DFT results

r²SCAN+rVV10 with HSE06 band edges gives cubic Cu3NbSe4(100) with a cubic CoAl(100) overlayer, coincidence cell 2 (remark: this method failed a lab check: a barrier's change between two metals on one substrate) a barrier height Φ_Bn of 0.701 eV and a barrier height Φ_Bp of 1.45 eV. r²SCAN+rVV10 with HSE06 band edges predicts that Pm-3m CuAu3(100) on R-3m LaCuO2(01-12) (remark: this method failed a lab check: a barrier's change between two metals on one substrate) has a barrier height Φ_Bn of 1.71 eV and a barrier height Φ_Bp of 2.10 eV. r²SCAN+rVV10 with HSE06 band edges predicts that Fm-3m Ni(100) on I4/mmm K2HgO2(001) (remark: this method failed a lab check: a barrier's change between two metals on one substrate) has a barrier height Φ_Bn of 2.54 eV and a barrier height Φ_Bp of 0.743 eV. r²SCAN+rVV10 with HSE06 band edges gives perovskite YScO3(100) with a L12 NbIr3(110) overlayer (remark: this method failed a lab check: a barrier's change between two metals on one substrate) a barrier height Φ_Bn of 2.60 eV and a barrier height Φ_Bp of 3.70 eV.